Simulation summary

crystal, symmetry, case, method, remark, result, observed
Sr3SiO5, "P4/ncc, tetragonal", -, HSE06 hybrid DFT, -, calculated least direct gap 5.59 eV, -
Ge3N4, "I-42m, tetragonal", -, r2SCAN meta-GGA, -, density 5.44 g/cm³; energy above competing phases 133 meV/atom; cohesive energy 4.43 eV/atom, "Ge3N4 (hexagonal): density 5.25 g/cm³ (powder, 298 K)"
Mg4SnO5, R-3m, -, r2SCAN+rVV10, -, energy of formation -2.42 eV/atom, -
Ag2SiO5, "P1, triclinic", -, r2SCAN meta-GGA, the magnetic order is undecided, largest atomic moment 0.57 μB; magnetisation 0.02 T; size of the spin polarisation at Fermi level 0.00 %; lead of parallel spins over the best other order -4 meV per magnetic atom, -
Mn13Pd7Zn, "Imm2, orthorhombic", -, r2SCAN meta-GGA, -, shear modulus 53 GPa; Young's modulus 138 GPa, -
Li9MnF10, "Cmmm, orthorhombic", -, HSE06 hybrid DFT, -, volume 9.2 Å³/atom, -
AlSiCN, "P3m1, trigonal", -, r2SCAN meta-GGA, -, shear modulus 157 GPa; Young's modulus 380 GPa, -
MoOF2, C2, -, r2SCAN+U, -, energy of formation -2.43 eV/atom, -
Sr3Nb2CS4, P2/m, -, r2SCAN meta-GGA, -, energy above competing phases 100 meV/atom; cohesive energy 5.53 eV/atom; states at Fermi level 0.14 per eV per atom, -
Li6Ni3Fe5CrO15, "P-1, triclinic", -, r2SCAN+U, -, largest atomic moment 3.97 μB; magnetisation 0.95 T; lead of parallel spins over the best other order -49 meV per magnetic atom, -
SrRuO3, "P63/mmc, hexagonal", -, r2SCAN meta-GGA, -, largest atomic moment 0.78 μB; magnetisation 0.00 T; size of the spin polarisation at Fermi level 0.00 %; lead of parallel spins over the best other order -28 meV per magnetic atom, "SrRuO3 (orthorhombic, Pnma): saturation magnetisation 0.25 T (0 K); SrRuO3 (perovskite, Pnma): ordered moment 1.4 μB (for Ru, neutron diffraction)"
Rb7K2Pt2C4I5, "C2/m, monoclinic", -, r2SCAN+rVV10, -, net moment 0.00 μB/atom, -
BiRuO5, "P-1, triclinic", -, r2SCAN+rVV10, -, largest atomic moment 1.31 μB; magnetisation 0.06 T; size of the spin polarisation at Fermi level 71 %; lead of parallel spins over the best other order -127 meV per magnetic atom, -
Sc2TiSi, "I4/mmm, tetragonal", -, r2SCAN meta-GGA, -, largest atomic moment 1.10 μB; magnetisation 0.00 T; size of the spin polarisation at Fermi level 0.00 %; lead of parallel spins over the best other order -57 meV per magnetic atom, -
Mn3Fe6Ir3Ga4, "Cm, monoclinic", -, r2SCAN meta-GGA, -, largest atomic moment 3.57 μB; magnetisation 1.01 T; size of the spin polarisation at Fermi level 17 %; lead of parallel spins over the best other order -28 meV per magnetic atom, -
(01-15)-oriented Mn3Fe surface, "R-3m, rhombohedral", -, r2SCAN meta-GGA, -, surface energy 1.69 J/m2, -
SrInRuO5, "P21/c, monoclinic", -, r2SCAN meta-GGA, -, volume 12.8 Å³/atom, -
VCrAl4, "C2, monoclinic", -, r2SCAN meta-GGA, -, largest atomic moment 2.93 μB; magnetisation 0.00 T; size of the spin polarisation at Fermi level 0.00 %; lead of parallel spins over the best other order -145 meV per magnetic atom, -
NdCu2O4, "C2/c, monoclinic", -, HSE06 hybrid DFT, 4f levels left out, calculated least direct gap 1.86 eV, -
Ba2Mg(NH2)6, R-3, (0001) surface, r2SCAN meta-GGA, -, ionization energy 4.53 eV, -
MgGeP2, Pna21, "light: 450, lifetime: 1, gap: HSE06, bands: semilocal", AMSET (on r2SCAN's bands), -, mobility of electrons in the cell 101.4 cm²/(V s); mobility of holes in the cell 192.0 cm²/(V s), -
Ni3VO5, Cm, -, r2SCAN+U, -, energy of formation -1.59 eV/atom, -
Cu2TiO4, "P2/m, monoclinic", -, r2SCAN+U+rVV10, -, density 5.39 g/cm³; energy above competing phases 33 meV/atom, -
Sr2Ga2O5, "Pbca, orthorhombic", -, r2SCANh, -, energy of formation -2.61 eV/atom, -